[HISS] As4Ga2In3Sb [R3m, No. 160], (11-20) facet, 6.4 Å film: electron affinity χ = 4.4 eV
[HLE17] GaNOZn [Pmc21, No. 26], (010) facet, 11.2 Å film: electron affinity χ = 5.1 eV